Calculated properties

the gas-phase abstraction Rh(EtCp)(cod) + CH3 → Rh(cyclo[C(CHCH3)CHCHCHCH])(cod) + CH4, cod: 1,5-cyclooctadiene
functional: transition-state theory with Eckart tunneling on r2SCAN-D4//ωB97X-D3(BJ)
remark: not checked against measurements
common logarithm of the high-pressure limiting rate coefficient in cm³ molecule⁻¹ s⁻¹ at 100 °C: -16.1
common logarithm of the high-pressure limiting rate coefficient in cm³ molecule⁻¹ s⁻¹ at 200 °C: -15.6
common logarithm of the high-pressure limiting rate coefficient in cm³ molecule⁻¹ s⁻¹ at 300 °C: -15.2
common logarithm of the high-pressure limiting rate coefficient in cm³ molecule⁻¹ s⁻¹ at 400 °C: -14.9

gas-phase reaction between Ta(CH3O)5 and atomic H yielding Ta(CH3O)4(HCHO) and H2 by abstraction
functional: transition-state theory with Eckart tunneling on r2SCAN-D4//ωB97X-D3(BJ)
remark: not checked against measurements
common logarithm of the high-pressure limiting rate coefficient in cm³ molecule⁻¹ s⁻¹ at 100 °C: -10.3
common logarithm of the high-pressure limiting rate coefficient in cm³ molecule⁻¹ s⁻¹ at 200 °C: -10.4
common logarithm of the high-pressure limiting rate coefficient in cm³ molecule⁻¹ s⁻¹ at 300 °C: -10.5
common logarithm of the high-pressure limiting rate coefficient in cm³ molecule⁻¹ s⁻¹ at 400 °C: -10.5

gas-phase ligand exchange Cu(acac)2 + SiH(CH3)3 → CuH(acac) + Si(CH3)3(OC(CH3)(CHC(CH3)(O))), acac: acetylacetonate
functional: transition-state theory with Eckart tunneling on r2SCAN-D4//ωB97X-D3(BJ)
remark: not checked against measurements
common logarithm of the high-pressure limiting rate coefficient in cm³ molecule⁻¹ s⁻¹ at 100 °C: -28.5
common logarithm of the high-pressure limiting rate coefficient in cm³ molecule⁻¹ s⁻¹ at 200 °C: -25.7
common logarithm of the high-pressure limiting rate coefficient in cm³ molecule⁻¹ s⁻¹ at 300 °C: -23.9
common logarithm of the high-pressure limiting rate coefficient in cm³ molecule⁻¹ s⁻¹ at 400 °C: -22.6

the gas-phase ligand exchange ReF6 + TiCl4 → ReClF5 + TiCl3F
functional: transition-state theory with Eckart tunneling on PW6B95-D3(BJ)//ωB97X-D3(BJ)
remark: not checked against measurements; strong spin-orbit coupling is left out
common logarithm of the high-pressure limiting rate coefficient in cm³ molecule⁻¹ s⁻¹ at 100 °C: -22.2
common logarithm of the high-pressure limiting rate coefficient in cm³ molecule⁻¹ s⁻¹ at 200 °C: -20.7
common logarithm of the high-pressure limiting rate coefficient in cm³ molecule⁻¹ s⁻¹ at 300 °C: -19.7
common logarithm of the high-pressure limiting rate coefficient in cm³ molecule⁻¹ s⁻¹ at 400 °C: -19.0

gas-phase abstraction Co(Me-amd)2 + CH3 → Co(CH3NC(CH3)NCH2)(Me-amd) + CH4, Me-amd: N,N'-dimethylacetamidinate
functional: transition-state theory with Eckart tunneling on PBE0-D3(BJ)//ωB97X-D3(BJ)
remark: not checked against measurements
common logarithm of the high-pressure limiting rate coefficient in cm³ molecule⁻¹ s⁻¹ at 100 °C: -19.3
common logarithm of the high-pressure limiting rate coefficient in cm³ molecule⁻¹ s⁻¹ at 200 °C: -18.2
common logarithm of the high-pressure limiting rate coefficient in cm³ molecule⁻¹ s⁻¹ at 300 °C: -17.4
common logarithm of the high-pressure limiting rate coefficient in cm³ molecule⁻¹ s⁻¹ at 400 °C: -16.8

the gas-phase ligand exchange Ni(acac)2 + Al(CH3)3 → Ni(acac)(CH3) + Al(acac)(CH3)2, acac: acetylacetonate
functional: transition-state theory with Eckart tunneling on PBE0-D3(BJ)//ωB97X-D3(BJ)
remark: not checked against measurements; a ground state's spin is unsure; overstated, as the saddle lies below the reactants
common logarithm of the high-pressure limiting rate coefficient in cm³ molecule⁻¹ s⁻¹ at 100 °C: -11.9
common logarithm of the high-pressure limiting rate coefficient in cm³ molecule⁻¹ s⁻¹ at 200 °C: -12.9
common logarithm of the high-pressure limiting rate coefficient in cm³ molecule⁻¹ s⁻¹ at 300 °C: -13.5
common logarithm of the high-pressure limiting rate coefficient in cm³ molecule⁻¹ s⁻¹ at 400 °C: -13.9

gas-phase protolysis Ti(CH3)2Cp2 + N2H4 → Ti(NH2NH)(CH3)2Cp + CpH
functional: transition-state theory with Eckart tunneling on PBE0-D3(BJ)//ωB97X-D3(BJ)
remark: the same calculation in ωB97M-V missed its lab check on rates
common logarithm of the high-pressure limiting rate coefficient in cm³ molecule⁻¹ s⁻¹ at 100 °C: -23.6
common logarithm of the high-pressure limiting rate coefficient in cm³ molecule⁻¹ s⁻¹ at 200 °C: -21.6
common logarithm of the high-pressure limiting rate coefficient in cm³ molecule⁻¹ s⁻¹ at 300 °C: -20.3
common logarithm of the high-pressure limiting rate coefficient in cm³ molecule⁻¹ s⁻¹ at 400 °C: -19.3

TiI4 + CH3CH2OH → Ti(CH3CH2O)I3 + HI (gas-phase protonolysis)
functional: transition-state theory with Eckart tunneling on r2SCAN-D4//ωB97X-D3(BJ)
remark: the same calculation in ωB97M-V missed its lab check on rates
common logarithm of the high-pressure limiting rate coefficient in cm³ molecule⁻¹ s⁻¹ at 100 °C: -15.5
common logarithm of the high-pressure limiting rate coefficient in cm³ molecule⁻¹ s⁻¹ at 200 °C: -15.2
common logarithm of the high-pressure limiting rate coefficient in cm³ molecule⁻¹ s⁻¹ at 300 °C: -15.0
common logarithm of the high-pressure limiting rate coefficient in cm³ molecule⁻¹ s⁻¹ at 400 °C: -14.9

exchange reaction MoCl4(g) + GeH4(g) → MoHCl3(g) + GeH3Cl(g)
functional: transition-state theory with Eckart tunneling on PBE0-D3(BJ)//ωB97X-D3(BJ)
remark: not checked against measurements
common logarithm of the high-pressure limiting rate coefficient in cm³ molecule⁻¹ s⁻¹ at 100 °C: -27.1
common logarithm of the high-pressure limiting rate coefficient in cm³ molecule⁻¹ s⁻¹ at 200 °C: -24.1
common logarithm of the high-pressure limiting rate coefficient in cm³ molecule⁻¹ s⁻¹ at 300 °C: -22.1
common logarithm of the high-pressure limiting rate coefficient in cm³ molecule⁻¹ s⁻¹ at 400 °C: -20.6

gas-phase protolysis Ta((CH3)3CN)(N(CH3)2)3 + CH3CH(CH3)OH → Ta(CH3CH(CH3)O)((CH3)3CN)(N(CH3)2)2 + HN(CH3)2
functional: transition-state theory with Eckart tunneling on PW6B95-D3(BJ)//ωB97X-D3(BJ)
remark: the same calculation in ωB97M-V missed its lab check on rates; overstated, as the saddle lies below the reactants
common logarithm of the high-pressure limiting rate coefficient in cm³ molecule⁻¹ s⁻¹ at 100 °C: -13.5
common logarithm of the high-pressure limiting rate coefficient in cm³ molecule⁻¹ s⁻¹ at 200 °C: -14.1
common logarithm of the high-pressure limiting rate coefficient in cm³ molecule⁻¹ s⁻¹ at 300 °C: -14.5
common logarithm of the high-pressure limiting rate coefficient in cm³ molecule⁻¹ s⁻¹ at 400 °C: -14.7

gas-phase reaction CoCp2 + SiCl(OSiH3)3 → CoCpCl + Si(OSiH3)3(cyclo[CHCHCHCHCH]), second reactant: a molecular model of a chloride; surface modeled: silica
functional: transition-state theory with Eckart tunneling on ωB97M-V//ωB97X-D3(BJ)
remark: not checked against measurements; needs a change of spin, so may be far slower; another path, which needs no crossing of spins, may set the rate
decadic logarithm of the limiting high-pressure rate constant k∞ in cm³ molecule⁻¹ s⁻¹ at 100 °C on the quartet potential energy surface: -34.1
decadic logarithm of the limiting high-pressure rate constant k∞ in cm³ molecule⁻¹ s⁻¹ at 200 °C on the quartet potential energy surface: -30.3
decadic logarithm of the limiting high-pressure rate constant k∞ in cm³ molecule⁻¹ s⁻¹ at 300 °C on the quartet potential energy surface: -27.7
decadic logarithm of the limiting high-pressure rate constant k∞ in cm³ molecule⁻¹ s⁻¹ at 400 °C on the quartet potential energy surface: -25.9

exchange reaction Pt(CH3)2(CO)2(g) + AlH3(g) → PtH(CH3)(CO)2(g) + AlH2(CH3)(g)
functional: transition-state theory with Eckart tunneling on r2SCAN-D4//ωB97X-D3(BJ)
remark: not checked against measurements; a lower saddle may exist; overstated, as the saddle lies below the reactants
common logarithm of the high-pressure limiting rate coefficient in cm³ molecule⁻¹ s⁻¹ at 100 °C: -9.8
common logarithm of the high-pressure limiting rate coefficient in cm³ molecule⁻¹ s⁻¹ at 200 °C: -10.6
common logarithm of the high-pressure limiting rate coefficient in cm³ molecule⁻¹ s⁻¹ at 300 °C: -11.1
common logarithm of the high-pressure limiting rate coefficient in cm³ molecule⁻¹ s⁻¹ at 400 °C: -11.4

the gas-phase protolysis Mo(CH2CHCH2)4 + N2H4 → Mo(CH2CHCH2)3(NH2NH) + CH3CHCH2
functional: transition-state theory with Eckart tunneling on r2SCAN-D4//ωB97X-D3(BJ)
remark: the same calculation in ωB97M-V missed its lab check on rates
common logarithm of the high-pressure limiting rate coefficient in cm³ molecule⁻¹ s⁻¹ at 100 °C: -22.9
common logarithm of the high-pressure limiting rate coefficient in cm³ molecule⁻¹ s⁻¹ at 200 °C: -21.1
common logarithm of the high-pressure limiting rate coefficient in cm³ molecule⁻¹ s⁻¹ at 300 °C: -19.9
common logarithm of the high-pressure limiting rate coefficient in cm³ molecule⁻¹ s⁻¹ at 400 °C: -19.0

AlH(CH3)2 + CH3SH → Al(CH3S)(CH3)2 + H2 (gas-phase protonolysis)
functional: transition-state theory with Eckart tunneling on r2SCAN-D4//ωB97X-D3(BJ)
remark: the same calculation in ωB97M-V missed its lab check on rates; overstated, as the saddle lies below the reactants
common logarithm of the high-pressure limiting rate coefficient in cm³ molecule⁻¹ s⁻¹ at 100 °C: -10.5
common logarithm of the high-pressure limiting rate coefficient in cm³ molecule⁻¹ s⁻¹ at 200 °C: -11.3
common logarithm of the high-pressure limiting rate coefficient in cm³ molecule⁻¹ s⁻¹ at 300 °C: -11.8
common logarithm of the high-pressure limiting rate coefficient in cm³ molecule⁻¹ s⁻¹ at 400 °C: -12.1

exchange reaction Al(C2H5)(CH3)Cl(g) + Zn(C2H5)2(g) → Al(C2H5)2Cl(g) + Zn(C2H5)(CH3)(g)
functional: transition-state theory with Eckart tunneling on PBE0-D3(BJ)//ωB97X-D3(BJ)
remark: not checked against measurements; overstated, as the saddle lies below the reactants
common logarithm of the high-pressure limiting rate coefficient in cm³ molecule⁻¹ s⁻¹ at 100 °C: -9.8
common logarithm of the high-pressure limiting rate coefficient in cm³ molecule⁻¹ s⁻¹ at 200 °C: -10.1
common logarithm of the high-pressure limiting rate coefficient in cm³ molecule⁻¹ s⁻¹ at 300 °C: -11.0
common logarithm of the high-pressure limiting rate coefficient in cm³ molecule⁻¹ s⁻¹ at 400 °C: -11.7

gas-phase silyl group transfer between MoOF4 and SiH2Cl2 producing MoO(SiHCl2)F3 and HF
functional: transition-state theory with Eckart tunneling on ωB97M-V//ωB97X-D3(BJ) (ωB97X-V for some structures)
remark: not checked against measurements
common logarithm of the high-pressure limiting rate coefficient in cm³ molecule⁻¹ s⁻¹ at 100 °C: -41.9
common logarithm of the high-pressure limiting rate coefficient in cm³ molecule⁻¹ s⁻¹ at 200 °C: -36.1
common logarithm of the high-pressure limiting rate coefficient in cm³ molecule⁻¹ s⁻¹ at 300 °C: -32.2
common logarithm of the high-pressure limiting rate coefficient in cm³ molecule⁻¹ s⁻¹ at 400 °C: -29.5

gas-phase ligand exchange Ir(Me-amd)(CO)2 + SiH3N(CH3)2 → Ir(N(CH3)2)(CO)2 + SiH3N(C(CH3)(NCH3))(CH3), Me-amd: N,N'-dimethylacetamidinate
functional: transition-state theory with Eckart tunneling on PW6B95-D3(BJ)//ωB97X-D3(BJ)
remark: not checked against measurements; a far lower saddle may exist
common logarithm of the high-pressure limiting rate coefficient in cm³ molecule⁻¹ s⁻¹ at 100 °C: -27.6
common logarithm of the high-pressure limiting rate coefficient in cm³ molecule⁻¹ s⁻¹ at 200 °C: -25.4
common logarithm of the high-pressure limiting rate coefficient in cm³ molecule⁻¹ s⁻¹ at 300 °C: -23.9
common logarithm of the high-pressure limiting rate coefficient in cm³ molecule⁻¹ s⁻¹ at 400 °C: -22.8

SiH(CH3)3 + CH3CH2OH → Si(CH3)3(OCH2CH3) + H2 (gas-phase protonolysis)
functional: transition-state theory with Eckart tunneling on PBE0-D3(BJ)//ωB97X-D3(BJ)
remark: the same calculation in ωB97M-V missed its lab check on rates
common logarithm of the high-pressure limiting rate coefficient in cm³ molecule⁻¹ s⁻¹ at 100 °C: -33.3
common logarithm of the high-pressure limiting rate coefficient in cm³ molecule⁻¹ s⁻¹ at 200 °C: -29.3
common logarithm of the high-pressure limiting rate coefficient in cm³ molecule⁻¹ s⁻¹ at 300 °C: -26.8
common logarithm of the high-pressure limiting rate coefficient in cm³ molecule⁻¹ s⁻¹ at 400 °C: -24.9

gas-phase abstraction Ti(CH3)2Cp2 + Cl → Ti(CH2)(CH3)Cp2 + HCl
functional: transition-state theory with Eckart tunneling on r2SCAN-D4//ωB97X-D3(BJ)
remark: not checked against measurements; in ωB97M-V at 300 °C it's limited by collisions, so only an upper bound; overstated, as the saddle lies below the reactants
common logarithm of the high-pressure limiting rate coefficient in cm³ molecule⁻¹ s⁻¹ at 100 °C: -9.4
common logarithm of the high-pressure limiting rate coefficient in cm³ molecule⁻¹ s⁻¹ at 200 °C: -9.3
common logarithm of the high-pressure limiting rate coefficient in cm³ molecule⁻¹ s⁻¹ at 300 °C: -9.3
common logarithm of the high-pressure limiting rate coefficient in cm³ molecule⁻¹ s⁻¹ at 400 °C: -9.3

the gas-phase protolysis Pt(CH3)3Cp + HI → Pt(CH3)3I + CpH
functional: transition-state theory with Eckart tunneling on PBE0-D3(BJ)//ωB97X-D3(BJ)
remark: the same calculation in ωB97M-V missed its lab check on rates
common logarithm of the high-pressure limiting rate coefficient in cm³ molecule⁻¹ s⁻¹ at 100 °C: -22.2
common logarithm of the high-pressure limiting rate coefficient in cm³ molecule⁻¹ s⁻¹ at 200 °C: -20.5
common logarithm of the high-pressure limiting rate coefficient in cm³ molecule⁻¹ s⁻¹ at 300 °C: -19.4
common logarithm of the high-pressure limiting rate coefficient in cm³ molecule⁻¹ s⁻¹ at 400 °C: -18.5

BBr2OCH3 + CH3OH → BBr(OCH3)2 + HBr (gas-phase protonolysis)
functional: transition-state theory with Eckart tunneling on PBE0-D3(BJ)//ωB97X-D3(BJ)
remark: the same calculation in ωB97M-V missed its lab check on rates
common logarithm of the high-pressure limiting rate coefficient in cm³ molecule⁻¹ s⁻¹ at 100 °C: -15.3
common logarithm of the high-pressure limiting rate coefficient in cm³ molecule⁻¹ s⁻¹ at 200 °C: -15.2
common logarithm of the high-pressure limiting rate coefficient in cm³ molecule⁻¹ s⁻¹ at 300 °C: -15.2
common logarithm of the high-pressure limiting rate coefficient in cm³ molecule⁻¹ s⁻¹ at 400 °C: -15.1

MoOCl4 + CH3CH2OH → MoO(CH3CH2O)Cl3 + HCl (gas-phase protonolysis)
functional: transition-state theory with Eckart tunneling on CCSD(T)//ωB97X-D3(BJ)
remark: the same calculation in ωB97M-V missed its lab check on rates; its basis overbinds saddles with such heavy atoms, so the barrier is probably too low
common logarithm of the high-pressure limiting rate coefficient in cm³ molecule⁻¹ s⁻¹ at 100 °C: -15.0
common logarithm of the high-pressure limiting rate coefficient in cm³ molecule⁻¹ s⁻¹ at 200 °C: -14.9
common logarithm of the high-pressure limiting rate coefficient in cm³ molecule⁻¹ s⁻¹ at 300 °C: -14.9
common logarithm of the high-pressure limiting rate coefficient in cm³ molecule⁻¹ s⁻¹ at 400 °C: -14.8

the gas-phase protolysis Ru(C2H5)Cp(CO)2 + CH3SH → Ru(CH3S)Cp(CO)2 + C2H6
functional: transition-state theory with Eckart tunneling on PBE0-D3(BJ)//ωB97X-D3(BJ)
remark: the same calculation in ωB97M-V missed its lab check on rates
common logarithm of the high-pressure limiting rate coefficient in cm³ molecule⁻¹ s⁻¹ at 100 °C: -39.5
common logarithm of the high-pressure limiting rate coefficient in cm³ molecule⁻¹ s⁻¹ at 200 °C: -34.3
common logarithm of the high-pressure limiting rate coefficient in cm³ molecule⁻¹ s⁻¹ at 300 °C: -30.9
common logarithm of the high-pressure limiting rate coefficient in cm³ molecule⁻¹ s⁻¹ at 400 °C: -28.4

gas-phase ligand exchange Rh(acac)(cod) + SiH(CH3)3 → RhH(cod) + Si(CH3)3(OC(CH3)(CHC(CH3)(O))), acac: acetylacetonate, cod: 1,5-cyclooctadiene
functional: transition-state theory with Eckart tunneling on PBE0-D3(BJ)//ωB97X-D3(BJ)
remark: not checked against measurements
common logarithm of the high-pressure limiting rate coefficient in cm³ molecule⁻¹ s⁻¹ at 100 °C: -28.5
common logarithm of the high-pressure limiting rate coefficient in cm³ molecule⁻¹ s⁻¹ at 200 °C: -25.8
common logarithm of the high-pressure limiting rate coefficient in cm³ molecule⁻¹ s⁻¹ at 300 °C: -24.1
common logarithm of the high-pressure limiting rate coefficient in cm³ molecule⁻¹ s⁻¹ at 400 °C: -22.8

exchange reaction Ti(CH3)Cl3(g) + AlH(CH3)2(g) → TiHCl3(g) + Al(CH3)3(g)
functional: transition-state theory with Eckart tunneling on PW6B95-D3(BJ)//ωB97X-D3(BJ)
remark: not checked against measurements; overstated, as the saddle lies below the reactants
common logarithm of the high-pressure limiting rate coefficient in cm³ molecule⁻¹ s⁻¹ at 100 °C: -13.9
common logarithm of the high-pressure limiting rate coefficient in cm³ molecule⁻¹ s⁻¹ at 200 °C: -14.2
common logarithm of the high-pressure limiting rate coefficient in cm³ molecule⁻¹ s⁻¹ at 300 °C: -14.4
common logarithm of the high-pressure limiting rate coefficient in cm³ molecule⁻¹ s⁻¹ at 400 °C: -14.6

exchange reaction GeH3Cl(g) + BH3(g) → GeH4(g) + BH2Cl(g)
functional: transition-state theory with Eckart tunneling on PBE0-D3(BJ)//ωB97X-D3(BJ)
remark: not checked against measurements
common logarithm of the high-pressure limiting rate coefficient in cm³ molecule⁻¹ s⁻¹ at 100 °C: -16.5
common logarithm of the high-pressure limiting rate coefficient in cm³ molecule⁻¹ s⁻¹ at 200 °C: -15.7
common logarithm of the high-pressure limiting rate coefficient in cm³ molecule⁻¹ s⁻¹ at 300 °C: -15.2
common logarithm of the high-pressure limiting rate coefficient in cm³ molecule⁻¹ s⁻¹ at 400 °C: -14.7

SiHCl3 + PH3 → PH2SiCl3 + H2 (gas-phase protonolysis)
functional: transition-state theory with Eckart tunneling on r2SCAN-D4//ωB97X-D3(BJ)
remark: the same calculation in ωB97M-V missed its lab check on rates
common logarithm of the high-pressure limiting rate coefficient in cm³ molecule⁻¹ s⁻¹ at 100 °C: -41.6
common logarithm of the high-pressure limiting rate coefficient in cm³ molecule⁻¹ s⁻¹ at 200 °C: -35.9
common logarithm of the high-pressure limiting rate coefficient in cm³ molecule⁻¹ s⁻¹ at 300 °C: -32.0
common logarithm of the high-pressure limiting rate coefficient in cm³ molecule⁻¹ s⁻¹ at 400 °C: -29.2

exchange reaction WOF4(g) + SiH2Cl2(g) → WH(O)F3(g) + SiHCl2F(g)
functional: transition-state theory with Eckart tunneling on ωB97M-V//ωB97X-D3(BJ) (ωB97X-V for some structures)
remark: not checked against measurements
common logarithm of the high-pressure limiting rate coefficient in cm³ molecule⁻¹ s⁻¹ at 100 °C: -25.4
common logarithm of the high-pressure limiting rate coefficient in cm³ molecule⁻¹ s⁻¹ at 200 °C: -23.2
common logarithm of the high-pressure limiting rate coefficient in cm³ molecule⁻¹ s⁻¹ at 300 °C: -21.7
common logarithm of the high-pressure limiting rate coefficient in cm³ molecule⁻¹ s⁻¹ at 400 °C: -20.6

gas-phase abstraction from SiHCl3 by GeH3 to form SiHCl2 and GeH3Cl
functional: transition-state theory with Eckart tunneling on PW6B95-D3(BJ)//ωB97X-D3(BJ)
common logarithm of the high-pressure limiting rate coefficient in cm³ molecule⁻¹ s⁻¹ at 100 °C: -23.0
common logarithm of the high-pressure limiting rate coefficient in cm³ molecule⁻¹ s⁻¹ at 200 °C: -20.8
common logarithm of the high-pressure limiting rate coefficient in cm³ molecule⁻¹ s⁻¹ at 300 °C: -19.3
common logarithm of the high-pressure limiting rate coefficient in cm³ molecule⁻¹ s⁻¹ at 400 °C: -18.2

Sn(CH3)2F2 + HF → Sn(CH3)F3 + CH4 (gas-phase protonolysis)
functional: transition-state theory with Eckart tunneling on CCSD(T)//ωB97X-D3(BJ)
remark: the same calculation in ωB97M-V missed its lab check on rates; its basis overbinds saddles with such heavy atoms, so the barrier is probably too low
common logarithm of the high-pressure limiting rate coefficient in cm³ molecule⁻¹ s⁻¹ at 100 °C: -27.8
common logarithm of the high-pressure limiting rate coefficient in cm³ molecule⁻¹ s⁻¹ at 200 °C: -24.7
common logarithm of the high-pressure limiting rate coefficient in cm³ molecule⁻¹ s⁻¹ at 300 °C: -22.7
common logarithm of the high-pressure limiting rate coefficient in cm³ molecule⁻¹ s⁻¹ at 400 °C: -21.2

AlH(CH3)Cl + H2 → AlH2Cl + CH4 (gas-phase protonolysis)
functional: transition-state theory with Eckart tunneling on ωB97M-V//ωB97X-D3(BJ)
remark: this method missed its lab check on rates
common logarithm of the high-pressure limiting rate coefficient in cm³ molecule⁻¹ s⁻¹ at 100 °C: -29.6
common logarithm of the high-pressure limiting rate coefficient in cm³ molecule⁻¹ s⁻¹ at 200 °C: -26.1
common logarithm of the high-pressure limiting rate coefficient in cm³ molecule⁻¹ s⁻¹ at 300 °C: -23.7
common logarithm of the high-pressure limiting rate coefficient in cm³ molecule⁻¹ s⁻¹ at 400 °C: -22.0

the gas-phase protolysis Zn(C2H5)(NH2) + NH3 → Zn(NH2)2 + C2H6
functional: transition-state theory with Eckart tunneling on ωB97M-V//ωB97X-D3(BJ)
remark: this method missed its lab check on rates
common logarithm of the high-pressure limiting rate coefficient in cm³ molecule⁻¹ s⁻¹ at 100 °C: -28.1
common logarithm of the high-pressure limiting rate coefficient in cm³ molecule⁻¹ s⁻¹ at 200 °C: -25.2
common logarithm of the high-pressure limiting rate coefficient in cm³ molecule⁻¹ s⁻¹ at 300 °C: -23.2
common logarithm of the high-pressure limiting rate coefficient in cm³ molecule⁻¹ s⁻¹ at 400 °C: -21.7